We ran r²SCAN+rVV10 on Cs3La2CeS6 (C2/m, monoclinic) and found that its electron effective mass at 2° from the normal to the ab plane is 0.64 m0 and its electron mass transverse to that direction is 0.62 m0.

When PbNi(SeO3)2 (Cmc2_1, orthorhombic) is calculated with r²SCAN+U shifted to the HSE06 gap, the zero-frequency electronic refractive index is 2.01, the high-frequency dielectric constant ε_∞ is 4.03, the index of refraction at 589 nm is 2.06, the long-wavelength birefringence is 0.107, the refractive-index anisotropy at 589 nm is 0.114 and the constringence is 30.

We ran r²SCAN+rVV10 on RbAgZrBr6 (P-31c, trigonal) and found that its V/N is 35 A^3/atom.

When Zr2FeGe2 (C2/m, monoclinic) is calculated with r²SCAN, the Fe–Ge nearest-neighbor distance is 2.34 Å and the Zr–Ge nearest-neighbor distance is 2.76 Å.

We ran r²SCAN on Cu10Ge3 (P6_3/m, hexagonal) and found that its ħω_p (intraband, unscreened) is 5.61 eV, its minimum unscreened plasma energy over polarizations is 5.36 eV, its lowest-energy plasmon is 14.62 eV, its LSPR quality factor −ε′/ε″ (λ = 633 nm) is 0.61, its total solar absorptance of an opaque surface is 33 % and its T_vis of a 10 nm film is 24 %.

When Rb2HoTmS4 (P2/m, monoclinic) is calculated with r²SCAN+rVV10 shifted to the HSE06 gap, the zero-frequency electronic refractive index is 2.15, the high-frequency dielectric constant ε_∞ is 4.63, the index of refraction at 589 nm is 2.25, the long-wavelength birefringence is 0.081, the refractive-index anisotropy at 589 nm is 0.101 and the constringence is 16.

When In (indium metal) (Cmcm, orthorhombic) is calculated with r²SCAN, the Re ε_r at 633 nm wavelength is -41 and the ε″(633 nm) is 17.

When Ca2RhIn3 (P6_3/mmc, hexagonal) is calculated with r²SCAN, the zz component of the Ca electric-field-gradient tensor in its principal axis system is 1.46 ×10²¹ V/m², the EFG asymmetry parameter η at the Ca site is 0.00, the abs(C_Q) for Ca is 1.44 MHz, the highest ν_NQR(Ca) is 0.308 MHz, the zz component of the Rh electric-field-gradient tensor in its principal axis system is -0.11 ×10²¹ V/m² and the EFG asymmetry parameter η at the Rh site is 0.00.

We ran r²SCAN on HfTa3N6 (P2_1/m, monoclinic) and found that its V/N is 11 A^3/atom.

When BaY4Si5O17 (P21/m) is calculated with r²SCAN, the stiffness matrix element C11 is 190 GPa, the stiffness matrix element C12 is 85.6 GPa, the stiffness matrix element C13 is 90.0 GPa, the stiffness matrix element C22 is 156 GPa, the stiffness matrix element C23 is 71.1 GPa and the stiffness matrix element C33 is 246 GPa.

We ran r²SCAN+rVV10 on Tl2TbHoSe4 (P2/m, monoclinic) and found that its heat of formation is -1.6 eV atom⁻¹.

When C10H8N6Se2Zn (Cmce, orthorhombic) is calculated with r²SCAN+rVV10, the hole effective mass along the c axis is 2.9 m0, the m*_h,a is 14 m0 and the hole effective mass along the b axis is 22 m0.